* NbRu2Fe intermetallic in P4/mmm, no. 123: DFT-PBEsol lowest zone-center optical phonon frequency (negative if imaginary) 130.3 cm⁻¹
* Ca3MgIn intermetallic in Cmcm, no. 63: PET-OMAD-S (machine-learned potential) lowest zone-center optical phonon frequency (negative if imaginary) 44.25 cm⁻¹